Calculated properties

DFT-r2SCAN run on MnAg₃Se₄ (I4̄2m, tetragonal), (100) slab, 11.7 Å film finished: DOS near EF (about ±0.2 eV) = 0.465 states/eV per atom, degree of spin polarisation around EF = 44.24 %, largest atomic spin magnetic moment = 3.569 Bohr magnetons
r2SCAN+D3(BJ)-ATM run on ordered Mg₀.₅Cd₀.₅S₀.₇₅Se₀.₂₅ (Cm, monoclinic), (010) slab, 10.3 Å film finished: electron affinity = 3.57 eV